PBE0-D3(BJ) predicts that the gas-phase reaction YCp2(SiH3) → YCp2 + SiH3 has an Y-Si bond distance to the departing ligand in the reactant complex of 2.911 Å, a total WMBO to the leaving ligand of 0.72, a relaxed force constant (1/compliance constant) of the scissile bond of 81 N/m, a sum of Bader atomic charges over the leaving ligand in the reactant of -0.66 e and a D<sub>e</sub> (frozen fragment geometries) of 289 kJ mol⁻¹.